a free-standing (100) film of 6 cation layers cut from monoclinic (P21/c) HfO2 (at +1.5% biaxial strain, bare) was studied in r²SCAN+rVV10 (remark: not checked against measurements), where its in-plane stress along the cell's 5.26 Å edge (of the equally strained bulk crystal, positive if tensile) equals 6.96 GPa, its in-plane stress perpendicular to the cell's 5.26 Å edge (of the equally strained bulk crystal, positive if tensile) equals 5.48 GPa, its in-plane shear stress magnitude along the cell's 5.26 Å edge (of the equally strained bulk crystal) equals 0.01 GPa, its surface stress along the cell's 5.26 Å edge (positive if tensile) equals -0.07 N/m, its surface stress perpendicular to the cell's 5.26 Å edge (positive if tensile) equals -0.18 N/m and its magnitude of the shear surface stress along the cell's 5.26 Å edge equals 0.00 N/m.
an unsupported 6-cation-layer ZrO2 (100) slab cleaved from the centrosymmetric orthorhombic Pbcn phase (planes indexed in a 5.0 × 5.6 × 5.2 Å lattice, strained by +1.5% along both in-plane axes, bare surfaces) was studied in r²SCAN+rVV10 (remark: not checked against measurements), where its in-plane stress along the cell's 5.26 Å edge (of the equally strained bulk crystal, positive if tensile) equals 1.99 GPa, its in-plane stress perpendicular to the cell's 5.26 Å edge (of the equally strained bulk crystal, positive if tensile) equals 0.28 GPa and its in-plane shear stress magnitude along the cell's 5.26 Å edge (of the equally strained bulk crystal) equals 0.00 GPa.